Simulation summary

## K₂CaTa₂O₇ (I4/mmm)
DFT-HSE06 results
theoretical band gap: 3.60 eV

## CsSO₃F (P2₁/c)
DFT-HSE06 results
theoretical band gap: 7.42 eV

## Ga₂VMoO₆ (C2/c)
r²SCAN+U results
theoretical band gap: 1.78 eV

## K₄NiP₂S₈ (P-1)
r²SCAN+rVV10 results
theoretical band gap: 1.51 eV

## RbNaTlSb (R3m)
DFT-HSE06 results
theoretical band gap: 0.94 eV

## Ti₄Fe₃Cu (P4/mmm)
DFT-r2SCAN results
theoretical band gap: 0.00 eV

## ScInO₃ (Pnma)
GW (G0W0 from r²SCAN) results
theoretical band gap: 4.85 eV

## alpha-Bi₂O₂(SeO₃) (Aem2)
GW (G0W0 from r²SCAN) results
theoretical band gap: 4.60 eV

## Ca₄Bi₂O (I4/mmm)
GW (G0W0 from r²SCAN) results
theoretical band gap: 1.98 eV

## Ba₄PdAu₂ (C2/m)
DFT-r2SCAN results
theoretical band gap: 0.00 eV

## Sr₅OS₄ (I4)
r²SCAN+rVV10 results
theoretical band gap: 3.01 eV

## Zn₄MnSe₅ (P3m1)
DFT-HSE06 results
theoretical band gap: 2.34 eV

## RbLaPtO3 (C2/m)
DFT-HSE06 results
theoretical band gap: 2.23 eV

## TlHg6Se4Br5 (I4/m)
r²SCAN+rVV10 results
theoretical band gap: 2.03 eV

## SrTe3 (Pnma)
r²SCAN+rVV10 results
theoretical band gap: 1.17 eV

## Cs₂FeTe₂ (Ibam)
DFT-HSE06 results
theoretical band gap: 2.29 eV